DFT results

Compound  Space group  Case  Method  Remark  Result
K2LaRuO6  No. 225  neutral K vacancy (VK), 30-atom cell, μ_i = μ_i(pure element)  MS-PBEl  doubtful: it includes the strain energy of another functional's geometry  formation energy 3.49 eV
NaLiB2C2  No. 25  -  HSEsol  -  Debye temperature derived from elastic moduli 1088 K